First-principles data

Crystal; System; Theory; Remark; Result
near-interface C_O with added H in a-SiO2/a-InGaZnO4 (model 2); in the amorphous InGaZnO4, 1.9 Å away from interface 1; DFT-HSE06; "one site in one model; includes a wider rearrangement of the stack; an unsure charge correction; the passivant doesn't stay bonded at the defect; its depth differs with its charge; not checked against measurements"; "hydrogen binding energy with respect to interstitial H 5.0 Å into amorphous InGaZnO4 (positive = bound), Fermi level at the valence-band maximum of amorphous InGaZnO4 0.34 eV; H binding energy relative to interstitial H 5.0 Å into a-InGaZnO4, positive if bound, EF at the CBM of a-InGaZnO4 0.34 eV"
isolated Mn(ads) on biaxially strained Cu(111) (ε = −1.5%, compressive); -; r2SCAN+rVV10; -; "adatom–Cu bond length (shortest) at the most stable site 2.47 Å; had at the global-minimum site (zero at the clean surface's outermost atom) 1.96 Å; Bader charge at the most stable site 0.60 e; size of the adatom's Hirshfeld spin moment at its lowest-energy binding site 4.86 μ_B; energy of the hcp hollow relative to the fcc hollow 0.010 eV"
Ru_5 on the (101) surface of α-cristobalite SiO2 bearing 4.9 Cl atoms per nm²; most stable configuration found, no reaction with the surface; r2SCAN+rVV10; "this method missed its lab check; rests on an intact structure that is metastable against reacting with the surface; the heaped form may be barely stable, or a saddle"; "formation energy per atom relative to the bulk metal 3.43 eV; energy released per atom on forming the adsorbed cluster from free gas-phase atoms (positive if exothermic) 3.24 eV; fragmentation energy into adsorbed clusters of 3 and 2 atoms 4.96 eV"
α-PdCl2(110) slab; reaction Pd* + en(g) → Pd(en)* (en = ethylenediamine) at a top Pd atom (originally bonded to 4 Cl), surface area of 1.55 nm² per cell; rev-vdW-DF2//r2SCAN+rVV10; not checked against measurements; ΔE of ligand uptake -1.50 eV